First-principles data

crystal	space group	theory	high-frequency relative permittivity	ionic contribution to the dielectric constant	refractive index n	birefringence magnitude	below-gap reflectance	αel [Å³ per formula unit]
PtPdTeO6	P-31c	r2SCAN and HSE06	5.74	4.13	2.40	0.260	0.169	15.7
thulium oxyiodide	P4/nmm	r2SCAN and r2SCAN+rVV10	4.50	7.65	2.12	0.182	0.129	8.73